Simulation summary

SCAN predicts that c-Si(110) surface (5.8-Å-thick slab passivated with hydrogen) has an electron affinity (EA) of 3.30 eV.
DFT-PBEsol predicts that TaNbMoCo9 (R3m, #160) has a volumetric mass density of 10.97 g/cm³, an average nearest-neighbor distance ⟨dNN⟩ of 2.448 Å, a lattice constant a of 5.066 Å, a cell parameter along the c axis of 18.39 Å, an average bond length from Ta to its 12 closest atoms of 2.546 Å and an average bond length from Nb to its 12 closest atoms of 2.542 Å.
DFT-r2SCAN predicts that YB2C2(101) surface (P4/mbm, #127) (8.8-Å-thick slab) has a density of electronic states g(E) within roughly 0.2 eV on either side of the Fermi level of 0.187 states/eV per atom.
DFT (LDA) gives Zn4Se2TeS (I-42m, #121) a formation energy of -0.64 eV/atom.